formula & space group & case & theory & remark & result \\
\hline
Be1 Te2 Zn1 & #31 & hydrogen at an interstitial site & r2SCAN, against HSE06's band edges & - & donor level below the CBM 2.12 eV; acceptor ionization energy ΔE_A from the valence band edge 0.54 eV; deepest defect level measured from the nearest band edge 0.54 eV; formation energy of H_i⁺ at the VBM 1.51 eV \\
F2 La4 O4 Te1 & #139 & hydrogen at an interstitial site & r2SCAN, against HSE06's band edges & - & donor level below the CBM 1.84 eV; acceptor ionization energy ΔE_A from the valence band edge 1.05 eV; deepest defect level measured from the nearest band edge 1.05 eV; formation energy of H_i⁺ at the VBM 0.69 eV \\
Cu1 Rb2 Sb1 & #63 & hydrogen at an interstitial site & r2SCAN, against HSE06's band edges & - & donor level below the CBM 1.10 eV; acceptor ionization energy ΔE_A from the valence band edge 1.04 eV; deepest defect level measured from the nearest band edge 0.70 eV \\
Cu4Al4TeS7 & P1 & interstitial H & r2SCAN, against HSE06's band edges & - & donor level below the CBM 1.70 eV; acceptor ionization energy ΔE_A from the valence band edge 0.26 eV; deepest defect level measured from the nearest band edge 0.26 eV; ΔE_form(H_i, q = +1, E_F = E_VBM) for a H₂ gas reservoir 1.49 eV \\
SrSc2Se4 & P2/m & Te on Sr's site & r2SCAN, against HSE06's band edges & - & donor level below the CBM 1.36 eV; acceptor ionization energy ΔE_A from the valence band edge 0.78 eV; deepest defect level measured from the nearest band edge 0.78 eV \\
HgBeTe2 & I-42d & interstitial H & r2SCAN+rVV10, against HSE06's band edges & - & donor level below the CBM 1.09 eV; acceptor ionization energy ΔE_A from the valence band edge 0.54 eV; deepest defect level measured from the nearest band edge 0.54 eV; formation energy of H_i⁺ at the VBM 1.17 eV \\
As5 B1 Be2 Si2 & #122 & hydrogen at an interstitial site & r2SCAN+rVV10, against HSE06's band edges & - & donor level below the CBM 1.22 eV; acceptor ionization energy ΔE_A from the valence band edge 0.82 eV; deepest defect level measured from the nearest band edge 0.65 eV; formation energy of H_i⁺ at the VBM 1.40 eV \\
Mo1 O6 Sc2 & #13 & fluorine at an interstitial site & r2SCAN, against HSE06's band edges & - & donor level below the CBM 1.65 eV; acceptor ionization energy ΔE_A from the valence band edge 2.21 eV; deepest defect level measured from the nearest band edge 1.65 eV \\
Cs2CuVSe4 & Fddd & Ba on Cs's site & r2SCAN+rVV10, against HSE06's band edges & - & donor level below the CBM 0.70 eV; deepest defect level measured from the nearest band edge 0.70 eV \\
Ga1 La1 N8 Si5 & #8 & substitutional boron impurity at the silicon site & r2SCAN, against HSE06's band edges & - & donor level below the CBM 2.21 eV; acceptor ionization energy ΔE_A from the valence band edge 2.02 eV; deepest defect level measured from the nearest band edge 2.02 eV \\
chalcopyrite CuGaS₂ & - & substitutional nickel impurity at the copper site & r2SCAN, against HSE06's band edges & - & donor level below the CBM 1.48 eV; deepest defect level measured from the nearest band edge 0.66 eV; acceptor ionization energy ΔE_A from the valence band edge 1.77 eV; classical barrier for nonradiative carrier capture 2.67 eV; acceptor-related photoluminescence band maximum ħω_max 1.32 eV \\
Cu3 La3 Sb4 & #220 & hydrogen at an interstitial site & a hydrogen-like model (on r2SCAN's band mass) & a hydrogen-like estimate & donor level below the CBM 0.01 eV; deepest defect level measured from the nearest band edge 0.01 eV \\